DFT results

Within r2SCAN+D3(BJ), ZrNbSe2Te2 (P2/m) is found to have a cell length a of 6.449 angstrom, a b lattice parameter of 3.695 angstrom and a length of lattice vector c of 6.604 angstrom. Within r2SCAN meta-GGA, RuCoAl$_{2}$ (P4/mmm) is found to have a cell length a of 4.095 angstrom, a length of lattice vector c of 2.949 angstrom, a theoretical density of 7.185 g/cm3, a mean nearest-neighbour distance of 2.523 angstrom and an average distance between Co and its 8 nearest neighbours of 2.523 angstrom. Substitutional O on the F site (O$_{F}$) in a sheet of AcFBrI (1 in 9) was studied in r2SCAN meta-GGA, where its cell length a equals 4.380 angstrom, its height difference Δz between the highest and lowest atoms equals 4.439 angstrom, its mean dopant-site bond length (CN = 3) equals 2.372 angstrom and its ΔA$_{atom}$/A$_{atom}$ equals -1.646 %. Within GGA-PBEsol, substitutional Zn on the Sn site (Zn$_{Sn}$) in CoPt$_{9}$Sn$_{2}$ (P4/mmm) (1 in 4) (remark: not the ground state) is found to have a cell length a of 3.927 angstrom, a length of lattice vector c of 11.82 angstrom, a mean dopant-site bond length (CN = 12) of 2.779 angstrom and a ΔV/V (per-atom volumes) of -1.668 %.